According to WC, YCu₄Al₂(101) surface (I4/mmm) (7.9-Å-thick slab) (remark: doubtful) has a D(E) averaged from about 0.2 eV below to about 0.2 eV above EF of 0.362 states/eV per atom.